At the PET-OMat-S (machine-learned potential) level, CoCuPt (space group F4̄3m, cubic) shows a formation energy of 0.44 eV/atom.